First-principles data

A Ca dopant on a Cd site in Cd1 Mg3 Te4 [P-43m] (ordered alloy) was studied in DD-RSH-CAM, where its single stable charge state of the dopant equals 0.00 e.
Within DD-RSH-CAM, a Se dopant on a Te site in rhombohedral antimony tritelluride (at the 3a Wyckoff position with 6 Sb nearest neighbours, average distance 3.17 Å) (remark: this method missed its lab check) is found to have a single stable charge state of the dopant of 0.00 e.
S on Se's site in MgZnSe2 [P-4m2] (an ordered alloy) was studied in HSE06 hybrid DFT, where its single stable charge state of the dopant equals 0.00 e.
Within r²SCAN with HSE06 band edges, a C dopant on a Sn site in ordered inverse spinel zinc orthostannate [P4122] (remark: a further charge may be stable) is found to have a single stable charge state of the dopant of 0.00 e.
A Sn dopant on a Ge site in Ge4 S1 Se3 [P-1] (ordered alloy, Wyckoff position 2i with 1 S and 2 Se neighbors at an average distance of 2.53 Å) was studied in r²SCAN+rVV10 with HSE06 band edges, where its single stable charge state of the dopant equals 0.00 e.
A Gd dopant on a Bi site in paraguanajuatite (bismuth triselenide) was studied in r²SCAN+rVV10 with HSE06 band edges (remark: this method missed its lab check), where its single stable charge state of the dopant equals 0.00 e.
An Er dopant on an Al site in Al3 N4 Y1 [Cm] (ordered alloy, Wyckoff position 2a, coordinated by 4 N at an average distance of 1.96 Å) was studied in r²SCAN with HSE06 band edges, where its single stable charge state of the dopant equals 0.00 e.
Within HSE06 hybrid DFT, Ca on Zn's site in MgZn3Se4 [P-43m] (an ordered alloy) is found to have a single stable charge state of the dopant of 0.00 e.
Pt at an interstitial site in 2H-molybdenum diselenide was studied in HSE06 hybrid DFT (remark: a lower state may be missing; a further charge may be stable; this method missed its lab check), where its single stable charge state of the dopant equals 0.00 e.
Within HSE06 hybrid DFT, a Se dopant on a S site in zinc-blende ZnS is found to have a single stable charge state of the dopant of 0.00 e.
An As dopant on a Sb site in Al1 Ga1 Sb2 [P-4m2] (ordered alloy) was studied in r²SCAN+rVV10 with HSE06 band edges, where its single stable charge state of the dopant equals 0.00 e.
Te on Se's site in GeAsSe [Pnna] was studied in r²SCAN+rVV10 with HSE06 band edges (remark: a further charge may be stable), where its single stable charge state of the dopant equals 0.00 e.